DFT results

Hf5NbPd2 [I4/mmm] was studied in r²SCAN (remark: doubtful: the cell and its end members may not have kept one structure), where its mixing energy relative to Nb3Pd and Hf3Pd in the Cmmm structure equals -19.29 meV/atom.
HfNb5Pd2 [Immm] was studied in SCAN+rVV10 (remark: doubtful: it includes the strain energy of another functional's geometry), where its mixing energy relative to Nb3Pd and Hf3Pd in the Cmmm structure equals 78.49 meV/atom.